Calculated properties

Formula, Space group, Functional, Result
Ba2TiS4, Pnma, r2SCAN+rVV10, formation energy per atom -2.14 eV per atom
Ga₂Ta₅Ge, I4/mcm, r2SCAN, calculated band-gap energy 0.00 eV